First-principles data

According to r²SCAN+rVV10, the reaction Si-C + H2O → Si-OH + H-C of one molecule with one Si-C bond in H-containing amorphous SiOCN (11 at.% H, simulated as Si40O40N18C10H14) (at a single typical bond 1.88 Å long, where the attacked Si has 2 Si–O, 1 Si–N and 1 Si–C bonds and the leaving C has 2 C–H and 2 C–Si bonds, the reacting one at 106°, 106° and 129° to the others) (remark: not checked against measurements; the glass is a bond-switching model) has an energy of the molecule beside the bond before it reacts (relative to the free gas and the empty glass) of -0.43 eV.

At the rev-vdW-DF2 on r²SCAN+rVV10 geometries level, the reaction Si-N + H2 → Si-H + H-N of one molecule with one Si-N bond in H-containing amorphous SiBCN (8 at.% H, simulated as Si28B24N54C8H10) (one representative scissile bond (1.75 Å), attacked Si centre bound to 4 N, leaving-group N bound to 1 B and 2 Si at 109° and 129° to the scissile bond) (remark: not checked against measurements; the glass is a bond-switching model; this glass's gap and easiest reactions may be those of defects) shows an energy of the molecule beside the bond before it reacts (relative to the free gas and the empty glass) of 0.39 eV.

At the PBE0-D3(BJ) on r²SCAN+rVV10 geometries level, the reaction Si-C + HBr → Si-Br + H-C of one molecule with one Si-C bond in hydrogenated amorphous silicon carbonitride (SiCN:H) with 39% H (modelled as Si36N22C28H54) (at one 1.92 Å bond picked for a low transition state, with the attacked Si bonded to 2 N and 2 C, and the leaving C to 1 H and 3 Si at angles of 93°, 102° and 146° to the bond) (remark: not checked against measurements; the glass is a bond-switching model) shows an energy of the molecule beside the bond before it reacts (relative to the free gas and the empty glass) of -0.55 eV.

According to r²SCAN on r²SCAN+rVV10 geometries, the reaction Si-N + NH3 → Si-NH2 + H-N of one molecule with one Si-N bond in a-Si3N4 (one typical bond, r = 1.74 Å, θ(Si–N–Si) = 109°/130° to it, nearest neighbors of attacked Si: 4 N, of leaving N: 3 Si) (remark: not checked against measurements; a learned potential made the glass; other bonds change too) has an energy of the molecule beside the bond before it reacts (relative to the free gas and the empty glass) of 1.65 eV.

At the r²SCAN+rVV10 level, the reaction Si-H + H2O → Si-OH + H2 of one molecule with one Si-H bond in hydrogenated amorphous silicon carbide (SiC:H) with 42% H (modelled as Si40C44H60) (at one 1.48 Å bond picked as typical, with the attacked Si bonded to H at 1.48, C at 1.85, C at 1.87 and C at 1.89 Å, and the leaving H to 1 Si) (remark: not checked against measurements; the glass is a bond-switching model) shows an energy of the molecule beside the bond before it reacts (relative to the free gas and the empty glass) of -0.35 eV.

According to r²SCAN+rVV10, the reaction Si-O + H2 → Si-H + H-O of one molecule with one Si-O bond in a-HfSiO4 (site selected for a low-lying product state, Si–O distance 1.6 Å, first shell of 4 O for the attacked Si and 2 Si for the leaving O, Si–O–Si = 130°) (remark: not checked against measurements; a learned potential made the glass; the search is unsure in glasses with a metal) has an energy of the molecule beside the bond before it reacts (relative to the free gas and the empty glass) of -0.06 eV.

At the PBE0-D3(BJ) on r²SCAN+rVV10 geometries level, the reaction Si-O + H2O → Si-OH + H-O of one molecule with one Si-O bond in silicon oxycarbide (amorphous, 9 at% C, 0 at% H, model formula Si42C10O64) (for one 1.67 Å Si–O bond chosen for its low-energy transition state, attacked Si coordinated by 4 O, leaving O by 2 Si, Si–O–Si angle 133°) (remark: not checked against measurements; the glass is a bond-switching model; other bonds change too) shows an energy of the molecule beside the bond before it reacts (relative to the free gas and the empty glass) of -0.75 eV.

According to r²SCAN+rVV10, the reaction Si-O + H2O → Si-OH + H-O of one molecule with one Si-O bond in fluorinated silicate glass (SiOF) containing 7 at.% F (Si36F8O68 cell) (one site selected for a low-lying transition state and product, d(Si–O) = 1.63 Å, ∠Si–O–Si = 123°, attacked Si with 4 O neighbors, leaving O with 2 Si) (remark: not checked against measurements; the glass is a bond-switching model) has an energy of the molecule beside the bond before it reacts (relative to the free gas and the empty glass) of -0.42 eV.

According to r²SCAN on r²SCAN+rVV10 geometries, the reaction Si-O + HF → Si-F + H-O of one molecule with one Si-O bond in low-density SiO2 glass (site selected for a low-lying product state, Si–O distance 1.63 Å, first shell of 4 O for the attacked Si and 2 Si for the leaving O, Si–O–Si = 160°) (remark: not checked against measurements; the glass is a bond-switching model) has an energy of the molecule beside the bond before it reacts (relative to the free gas and the empty glass) of -0.34 eV.

According to r²SCAN+rVV10, the reaction Si-CH3 + H2 → Si-H + CH4 of one molecule with one Si-CH3 bond in carbon-doped oxide (SiCOH) with two CH3 for every three Si (amorphous Si27C18O45H54 model) (scission of a representative 1.83 Å bond, with 3 O and 1 C around the attacked silicon and 3 H and 1 Si around the leaving carbon, whose other bonds lie 109°, 111° and 112° from it) (remark: not checked against measurements; the glass is a bond-switching model) has an energy of the molecule beside the bond before it reacts (relative to the free gas and the empty glass) of -0.04 eV.

At the rev-vdW-DF2 on r²SCAN+rVV10 geometries level, the reaction Si-O + HCl → Si-Cl + H-O of one molecule with one Si-O bond in SiO2 glass with six Si atoms per OH group (represented by Si36O75H6) (one typical bond, r = 1.64 Å, θ(Si–O–Si) = 132°, nearest neighbors of attacked Si: 4 O, of leaving O: 2 Si) (remark: not checked against measurements; the glass is a bond-switching model; includes a lasting rearrangement of the glass) shows an energy of the molecule beside the bond before it reacts (relative to the free gas and the empty glass) of -0.22 eV.

At the rev-vdW-DF2 on r²SCAN+rVV10 geometries level, the reaction Hf-O + H2O → Hf-OH + H-O of one molecule with one Hf-O bond in amorphous HfO2 (at one 2.48 Å bond picked as typical, with the attacked Hf bonded to 7 O, and the leaving O to 3 Hf at angles of 96° and 138° to the bond) (remark: not checked against measurements; a learned potential made the glass; other bonds change too; the search is unsure in glasses with a metal; includes a lasting rearrangement of the glass) shows an energy of the molecule beside the bond before it reacts (relative to the free gas and the empty glass) of 2.95 eV.